| Crystal | Symmetry | System | Theory | Remark | Ionization energy [eV] |
|---|---|---|---|---|---|
| t-zirconia | - | (100) surface plane, 16.3 Å film | DFT-PBE | - | 5.67 |
| tantalum pentoxide | Cmmm, orthorhombic | (010) surface plane, 19.7 Å film | DFT-PBE | - | 5.61 |
| SiSn | F4̄3m, cubic | (110) surface plane, 6.4 Å film, hydrogen-capped | DFT-PBE | - | 4.70 |
| InGaSe2 | R3m | sheet, 1 layer | HSE06@PBE | doubtful | 6.49 |